Relaxed structures from a DFT study of an N dangling bond (backed by three Ga) near the interface of Si3N4 on GaN(1-100)

They can include metastable forms and reference structures, such as a clean host or a free molecule. Learned potentials proposed many of the starting structures, and made any amorphous part.

A periodic cell (Ga160H35N300Si100, charge -1), relaxed in HSE06:
595
Lattice="12.7344 10.3688 0 -12.7344 10.3688 0 -0.7444 -0.0573 24.4299" pbc="T T T"
Ga -1.802 2.427 0.532
N 4.56 4.465 0.527
Ga -8.049 12.791 0.455
Ga -1.796 12.811 0.529
Ga 4.694 12.775 0.455
Ga 7.787 12.914 0.452
Ga -4.949 12.967 0.453
N 4.556 14.837 0.526
N -11.306 9.607 0.618
N 1.425 9.608 0.618
Ga 1.464 2.525 0.662
N -5.042 4.598 0.698
N 1.295 4.574 0.698
N -1.891 9.688 0.691
N 10.848 9.691 0.694
Ga 1.468 12.894 0.663
N -1.908 14.825 0.749
N 1.292 14.943 0.698
N -5.042 14.969 0.699
N -1.904 4.456 0.751
Ga -8.181 7.744 0.931
Ga -1.9 7.721 0.93
Ga 1.282 7.687 0.912
Ga 4.563 7.753 0.931
N -8 9.686 0.855
N 4.73 9.689 0.854
Ga -1.909 18.1 0.927
Ga 1.276 18.056 0.913
Ga -5.021 7.703 0.965
Ga 7.718 7.803 0.956
N -4.966 9.644 0.982
N 7.769 9.661 0.965
Ga -0.192 10.333 1.518
Ga 12.526 10.331 1.517
N -3.397 12.314 1.542
N 9.343 12.319 1.549
N -0.189 1.919 1.557
Ga 2.957 5.137 1.574
Ga -9.706 10.337 1.636
Ga 3.045 10.336 1.636
N -9.639 12.297 1.6
N -0.194 12.288 1.556
N 3.092 12.299 1.601
N -6.48 12.353 1.579
N 6.248 12.36 1.581
Ga 2.954 15.5 1.575
Ga -3.459 5.123 1.737
Ga -0.292 5.141 1.691
Ga 6.112 5.142 1.684
Ga -3.38 10.377 1.734
Ga 6.282 10.393 1.747
Ga 9.291 10.353 1.705
Ga -3.46 15.519 1.736
Ga -0.296 15.516 1.691
Ga 6.106 15.482 1.682
N -6.633 7.056 1.838
N -0.319 7.101 1.847
N 2.913 7.085 1.753
N 6.103 7.06 1.834
Ga -6.514 10.418 1.792
N -0.319 17.472 1.845
N 2.913 17.453 1.753
N -3.451 7.069 1.878
N -3.449 17.439 1.873
Ga -0.213 2.539 3.433
Ga 3.024 2.56 3.445
N 2.972 4.513 3.441
N -0.21 9.718 3.423
Ga -3.396 12.926 3.441
Ga -0.214 12.91 3.433
Ga 3.023 12.926 3.444
Ga 6.181 12.925 3.447
Ga 9.34 12.912 3.437
N 2.968 14.882 3.442
N -0.201 20.088 3.425
N -3.428 4.491 3.55
N -0.241 4.493 3.513
N -9.755 9.697 3.474
N 2.972 9.7 3.475
Ga -6.552 12.941 3.452
N -6.605 14.877 3.509
N -3.43 14.862 3.546
N -0.245 14.861 3.512
N 6.127 14.873 3.512
Ga -6.605 7.745 3.618
Ga -3.423 7.745 3.646
Ga 2.942 7.736 3.567
Ga -0.255 7.758 3.618
Ga 6.133 7.765 3.605
Ga 9.31 7.764 3.632
N -6.567 9.71 3.587
N -3.379 9.711 3.553
N 6.149 9.719 3.598
N 9.375 9.718 3.574
Ga -0.26 18.129 3.616
Ga 2.937 18.101 3.568
N -1.792 1.93 4.397
N 1.403 1.932 4.37
Ga 1.373 5.14 4.401
Ga 4.54 5.159 4.425
Ga -11.357 10.347 4.379
Ga -8.181 10.347 4.439
Ga -1.773 10.345 4.421
Ga 1.376 10.347 4.378
Ga 4.553 10.349 4.438
Ga 10.965 10.347 4.423
N -8.141 12.299 4.41
N -4.973 12.299 4.411
N -1.799 12.294 4.392
N 1.396 12.301 4.37
N 4.586 12.303 4.415
N 7.761 12.298 4.411
Ga 1.369 15.509 4.401
Ga 4.536 15.518 4.428
Ga -5.018 5.145 4.459
Ga -1.825 5.137 4.458
N -8.211 7.105 4.495
N -5.022 7.1 4.529
N -1.831 7.095 4.534
N 1.354 7.099 4.482
N 4.525 7.108 4.494
N 7.713 7.106 4.525
Ga 7.762 10.342 4.451
Ga -4.971 10.351 4.469
Ga -5.017 15.529 4.456
Ga -1.828 15.514 4.456
N -1.832 17.466 4.533
N 1.352 17.467 4.482
Ga 1.388 2.559 6.233
N -11.356 9.702 6.23
N 1.373 9.702 6.229
Ga 1.386 12.927 6.233
Ga -1.798 2.552 6.256
N -5.011 4.511 6.293
N -1.821 4.504 6.298
N 1.382 4.512 6.255
N 4.553 4.522 6.271
Ga -5.013 7.745 6.34
Ga -1.827 7.737 6.342
Ga 1.365 7.741 6.301
Ga -8.194 7.75 6.317
Ga 4.542 7.755 6.313
Ga 7.722 7.752 6.333
N -8.188 9.708 6.27
N -4.981 9.702 6.285
N -1.783 9.697 6.263
N 4.539 9.711 6.276
N 7.752 9.706 6.285
N 10.96 9.699 6.272
Ga -8.16 12.94 6.258
Ga -4.984 12.936 6.265
Ga -1.8 12.923 6.254
Ga 4.572 12.938 6.259
Ga 7.75 12.929 6.262
N -5.011 14.883 6.29
N -1.823 14.872 6.295
N 1.38 14.881 6.255
N 4.551 14.891 6.274
Ga -1.828 18.11 6.339
Ga 1.363 18.11 6.301
N -0.194 1.919 7.19
Ga -3.421 5.138 7.223
Ga -0.213 5.134 7.194
Ga 2.967 5.155 7.201
Ga 6.139 5.162 7.218
N -6.608 7.113 7.245
N -3.427 7.093 7.247
N -0.223 7.091 7.221
N 2.951 7.109 7.223
N 6.127 7.115 7.244
Ga -12.925 10.332 7.189
Ga -9.782 10.347 7.176
Ga -3.38 10.336 7.172
Ga -0.194 10.332 7.186
Ga 2.949 10.347 7.177
Ga 9.354 10.335 7.168
Ga -6.585 10.354 7.164
Ga 6.149 10.353 7.16
N -9.758 12.303 7.185
N -6.576 12.309 7.208
N -3.389 12.291 7.194
N -0.198 12.287 7.187
N 2.972 12.304 7.187
N 6.156 12.31 7.21
N 9.347 12.292 7.195
Ga -3.422 15.511 7.221
Ga -0.216 15.504 7.192
Ga 2.964 15.522 7.202
Ga 6.138 15.525 7.22
N -3.427 17.464 7.246
N -0.224 17.46 7.221
N 2.95 17.477 7.223
Ga -3.388 2.55 9.046
Ga -0.19 2.534 9.048
N -0.208 4.486 9.033
Ga -0.241 7.723 9.043
Ga -9.782 7.754 9.045
Ga 2.953 7.755 9.044
N -9.773 9.711 9.011
N -6.582 9.724 8.976
N -3.389 9.679 8.984
N -0.182 9.681 9.025
N 2.958 9.712 9.012
N 6.151 9.725 8.976
N 9.346 9.681 8.984
Ga -3.388 12.921 9.047
Ga -0.191 12.903 9.047
Ga -9.752 12.952 9.031
Ga 2.981 12.951 9.032
N -0.21 14.855 9.032
Ga -0.242 18.093 9.042
N -0.179 20.05 9.029
N -3.44 4.499 9.066
N 2.985 4.532 9.051
Ga -3.448 7.723 9.076
Ga -6.602 7.767 9.074
Ga 6.133 7.769 9.072
Ga -6.571 12.961 9.063
Ga 6.163 12.959 9.062
N -6.589 14.904 9.06
N -3.44 14.869 9.064
N 2.983 14.901 9.052
N 6.145 14.904 9.062
Ga -3.448 18.094 9.074
Ga -1.822 5.093 9.948
N -1.842 7.047 9.941
N 1.352 7.093 9.949
Ga -1.799 10.288 9.909
Ga 7.757 10.349 9.869
Ga 10.936 10.288 9.908
Ga -8.167 10.401 9.87
Ga -4.977 10.35 9.871
Ga 4.567 10.4 9.868
Ga -1.823 15.463 9.948
N -1.842 17.416 9.941
N 1.352 17.461 9.949
N -1.785 1.876 9.97
N 1.42 1.908 9.994
Ga 1.379 5.132 9.961
Ga -5.025 5.153 10.042
Ga 4.577 5.175 10.013
N -8.201 7.127 9.984
N -5.04 7.105 10.039
N 4.534 7.128 9.983
N 7.694 7.106 10.038
Ga -11.335 10.322 9.992
Ga 1.397 10.322 9.992
N -1.786 12.244 9.97
N -4.972 12.314 9.995
N 1.418 12.277 9.993
N 7.762 12.314 9.996
N -8.179 12.36 10.008
N 4.554 12.36 10.008
Ga -5.025 15.524 10.041
Ga 1.377 15.5 9.961
Ga 4.576 15.543 10.013
N -4.975 9.684 11.638
N 7.76 9.684 11.638
N -8.119 9.779 11.642
N 4.615 9.78 11.642
N -1.786 9.586 11.69
N 10.948 9.586 11.691
Ga -1.759 2.457 11.826
Ga 1.461 2.524 11.837
N -1.832 4.4 11.754
N 1.407 4.468 11.786
Ga -1.9 7.642 11.764
Ga 1.298 7.734 11.753
Ga -8.248 7.822 11.784
Ga 4.487 7.823 11.783
Ga -1.76 12.826 11.827
Ga 1.459 12.892 11.837
N -1.833 14.768 11.753
N 1.406 14.837 11.785
Ga -1.901 18.012 11.763
Ga 1.297 18.103 11.753
N -5.076 4.547 11.906
N 4.611 4.617 11.881
Ga -5.081 7.761 11.895
Ga 7.653 7.762 11.894
N -11.3 9.692 11.856
N 1.433 9.692 11.856
Ga -8.168 13.039 11.872
Ga -4.936 12.964 11.857
Ga 4.566 13.038 11.872
Ga 7.799 12.963 11.857
N -5.076 14.916 11.906
N 4.61 14.986 11.882
Ga -6.508 10.414 12.543
Ga 6.226 10.413 12.543
N -0.3 6.96 12.635
Ga -3.375 10.145 12.62
Ga 9.36 10.145 12.62
N -6.56 12.335 12.646
N 6.174 12.335 12.646
N -0.3 17.329 12.635
Ga -0.234 4.96 12.71
N 2.856 7.1 12.704
Ga -12.962 10.247 12.748
Ga -0.228 10.246 12.749
Ga -0.235 15.329 12.709
N 2.856 17.468 12.705
N -0.095 1.853 12.753
Ga -3.402 4.957 12.788
Ga 2.946 5.165 12.763
N -3.464 6.941 12.765
Ga -9.596 10.333 12.766
Ga 3.138 10.333 12.766
N -3.352 12.105 12.789
N 9.383 12.105 12.788
N -0.096 12.221 12.753
Ga -3.402 15.327 12.788
Ga 2.944 15.534 12.762
N -3.464 17.31 12.766
N -6.732 7.37 12.934
N 6.002 7.371 12.934
Ga -6.615 5.299 13.042
Ga 6.12 5.301 13.044
N -9.699 12.297 12.982
N 3.034 12.297 12.981
H -6.568 12.512 13.65
H 6.167 12.511 13.65
N -8.889 9.163 14.136
N 3.846 9.163 14.136
H -0.765 9.877 14.141
H -0.762 20.246 14.141
Si -10.061 7.979 14.229
Si 2.674 7.979 14.229
N -3.77 9.196 14.204
N 8.964 9.196 14.205
Si -0.295 7.419 14.302
Si -0.296 17.787 14.302
N -3.433 3.882 14.37
N -0.309 4.047 14.353
N 3.173 4.348 14.414
Si -3.457 7.54 14.443
Si -7.277 8.551 14.352
Si 5.458 8.551 14.353
N -6.36 9.967 14.369
N 6.374 9.967 14.368
N -3.434 14.251 14.37
N -0.309 14.415 14.353
N 3.171 14.717 14.414
Si -3.457 17.909 14.443
Si -3.152 2.192 14.508
Si -0.103 2.386 14.46
Si -3.152 12.561 14.509
Si -0.104 12.755 14.46
N 1.061 8.447 14.614
N 1.06 18.816 14.614
Si -9.823 13.035 14.652
Si 2.909 13.035 14.652
N -1.853 7.506 14.961
N -6.716 15.369 14.992
N 6.016 15.369 14.991
N -1.853 17.875 14.961
N -1.566 1.778 15.119
N -1.566 12.147 15.12
Si -4.854 10.04 15.184
Si 7.88 10.04 15.185
N 1.401 2.15 15.397
N 0.288 6.29 15.428
N 1.4 12.518 15.398
N 0.288 16.659 15.428
H -1.56 0.862 15.548
Si 4.477 4.426 15.529
N -4.315 6.319 15.487
H -1.56 11.229 15.546
Si 4.474 14.795 15.528
N -4.314 16.688 15.489
N -4.147 11.596 15.625
N 8.587 11.597 15.623
N 2.878 7.151 15.692
N 2.878 17.521 15.693
N -7.159 7.578 15.752
N 5.574 7.577 15.752
N -8.468 13.028 15.812
N 4.265 13.029 15.811
Si -3.557 4.681 15.855
Si -0.364 4.826 15.854
H -1.796 7.274 15.945
Si -3.557 15.051 15.855
Si -0.364 15.195 15.853
H -1.796 17.647 15.946
Si -5.977 6.307 16.033
Si 6.758 6.309 16.038
Si 1.277 7.45 16.097
Si 1.275 17.819 16.098
N -1.961 4.856 16.514
N -5.039 9.043 16.543
N 7.694 9.042 16.543
H -5.411 13.889 16.465
H 7.323 13.891 16.468
N -1.961 15.224 16.514
Si -8.538 7.12 16.695
Si 4.197 7.119 16.696
H -6.012 8.788 16.674
H 6.72 8.791 16.675
N -4.48 3.556 16.879
N -10.516 10.483 16.906
N 2.22 10.482 16.907
N -4.481 13.925 16.878
N 4.265 5.376 16.988
N 4.264 15.746 16.987
Si 1.612 1.76 17.144
H 1.57 4.871 17.126
Si 1.613 12.126 17.145
H 1.572 15.236 17.124
N 0.633 4.5 17.238
N 0.634 14.868 17.237
Si -4.084 12.249 17.294
Si 8.65 12.248 17.294
Si -8.321 12.617 17.478
Si 4.414 12.616 17.477
N 0.79 8.026 17.571
H -2.833 9.778 17.596
H 9.9 9.778 17.593
N 0.789 18.396 17.571
N -6.128 6.26 17.891
N 6.606 6.264 17.894
Si -11.704 9.725 17.866
Si 1.034 9.724 17.867
N -0.696 9.948 17.947
N -0.697 20.317 17.947
Si -4.211 9.467 17.951
Si 8.522 9.467 17.952
N -7.961 10.976 18.033
N 4.775 10.977 18.029
Si -1.874 5.339 18.127
N -8.895 8.105 18.079
N 3.839 8.104 18.079
Si -9.312 9.848 18.105
Si 3.427 9.847 18.108
N -9.896 12.896 18.143
N 2.838 12.895 18.143
Si -1.875 15.709 18.125
N -7.116 13.663 18.236
N 5.617 13.664 18.235
N 0.232 1.998 18.274
N -2.639 2.112 18.279
Si 5.372 5.096 18.253
N -1.83 7.033 18.311
N -5.005 11.037 18.297
N 7.73 11.038 18.293
N 0.232 12.366 18.275
N -2.639 12.481 18.281
Si 5.37 15.462 18.252
N -1.831 17.402 18.308
Si -0.656 8.214 18.474
Si -0.658 18.583 18.474
Si -1.24 1.047 18.716
Si 0.364 3.698 18.73
Si -1.239 11.416 18.714
Si 0.364 14.066 18.729
H 2.346 6.191 18.856
H 2.341 16.559 18.856
N -3.403 5.131 18.974
N -4.281 8.073 18.96
N 8.455 8.073 18.959
Si -6.532 10.649 19.025
Si 6.202 10.652 19.027
N -3.403 15.499 18.973
N -1.166 4.216 19.241
N -10.649 9.849 19.243
N 2.087 9.849 19.244
N -1.165 14.586 19.239
Si -5.884 7.509 19.275
Si 6.851 7.517 19.292
Si -2.779 3.515 19.413
Si -3.202 6.839 19.391
Si 3.424 7.005 19.415
N -6.698 9.009 19.398
N 6.031 9.014 19.404
Si -2.777 13.887 19.413
Si -3.202 17.208 19.392
Si 3.42 17.372 19.412
N 4.769 5.858 19.711
N 4.771 16.233 19.708
Si 2.753 2.894 19.865
N 1.563 4.176 19.917
H -5.231 4.359 19.895
Si -6.942 13.142 19.905
Si 5.794 13.143 19.907
Si 2.753 13.261 19.865
N 1.562 14.543 19.917
H -5.23 14.726 19.898
N -0.149 8.371 20.08
H -7.386 8.938 20.143
N -0.151 18.741 20.081
H 5.413 8.964 20.212
N -1.692 10.827 20.364
N 11.044 10.829 20.364
Si -11.257 8.928 20.523
Si 1.482 8.929 20.526
N -6.72 11.546 20.508
N 6.019 11.552 20.504
N -8.423 13.642 20.497
N 4.31 13.647 20.493
N -5.78 14.21 20.587
N 6.949 14.221 20.587
N -9.92 7.83 20.81
N 2.81 7.825 20.813
N -3.294 2.828 20.93
N -3.288 13.2 20.934
H -0.676 3.353 20.963
N -2.766 6.887 21.01
N -5.855 7.231 21.002
N 6.88 7.243 21.015
N -10.627 12.19 21.005
N 2.121 12.188 21.015
H -0.67 13.729 20.964
N -2.755 17.255 21.006
Si 4.78 4.802 21.115
Si 4.781 15.172 21.112
H -2.063 6.176 21.223
Si -0.866 9.507 21.169
H -2.045 16.551 21.216
Si -0.87 19.876 21.175
H -5.767 6.271 21.294
H 6.977 6.285 21.306
H -9.969 11.525 21.386
H 2.805 11.567 21.424
Si 1.746 4.982 21.47
N -0.639 12.9 21.545
Si 1.745 15.348 21.469
Si -2.127 1.705 21.563
N -0.649 2.533 21.557
Si -2.119 12.077 21.557
N -12.045 9.778 21.811
N 0.687 9.779 21.812
N 3.348 5.209 21.878
Si -4.716 13.607 21.882
Si 8.013 13.6 21.88
N 3.348 15.588 21.875
Si 0.945 2.321 22.153
Si 0.951 12.689 22.153
Si -6.849 11.38 22.3
Si 5.89 11.361 22.306
N 1.158 6.386 22.364
Si -2.962 7.825 22.389
Si -5.8 8.265 22.446
N 1.158 16.755 22.361
Si -2.962 18.199 22.381
H -1.174 3.908 22.477
Si 2.615 7.451 22.507
Si 6.928 8.29 22.477
N -1.767 9.056 22.527
H -1.173 14.271 22.482
Si 2.618 17.813 22.501
N -1.766 19.432 22.533
N -4.226 9.031 22.649
N 8.515 9.03 22.624
N 5.699 9.578 22.608
N 1.203 3.918 22.661
N -6.994 9.589 22.671
N 1.206 14.287 22.663
N -7.157 15.22 22.686
N 5.575 15.223 22.684
N -4.29 4.601 22.856
N -1.287 4.852 22.863
N -5.62 12.473 22.907
N 7.109 12.476 22.899
N -4.291 14.972 22.86
N -1.286 15.215 22.865
N -10.05 9.179 23.103
N 2.682 9.179 23.105
N -2.601 11.687 23.194
N 10.124 11.686 23.197
N -8.306 11.621 23.305
N 4.426 11.619 23.301
Si 0.325 5.197 23.431
Si 4.071 5.292 23.433
Si -2.905 10.018 23.386
Si 9.806 10.014 23.394
Si -11.522 10.077 23.386
Si 1.216 10.077 23.387
Si 0.325 15.565 23.432
Si 4.07 15.66 23.433
Si -5.743 5.325 23.528
Si -8.553 9.919 23.532
Si 4.194 9.913 23.529
Si -5.744 15.714 23.53
N 1.02 1.387 23.562
Si -2.788 5.154 23.583
N -5.844 7.026 23.646
N 1.015 11.755 23.563
Si -2.788 15.529 23.58
N -2.852 6.818 23.733
N -8.994 6.924 23.679
N 3.732 6.919 23.683
N 6.889 7.032 23.657
N -2.842 17.19 23.727
H 0.002 6.808 24.089
H 0.006 17.175 24.087
H -5.769 9.843 24.427
